DFT results

The reaction Cl* + MoOCl4 → MoOCl5* (bound by one of its O in the place of that Cl) on α-cristobalite SiO2(101) with 4.9 Cl per nm² (1.63 nm² cell) was studied in r²SCAN+rVV10, where its Bader charge of the reacting Si atom at the transition state equals 3.30 e, its Bader charge of the reacting Cl atom at the transition state equals -0.65 e, its Bader charge of the reacting Mo atom at the transition state equals 2.38 e and its Bader charge of the reacting O atom at the transition state equals -0.95 e.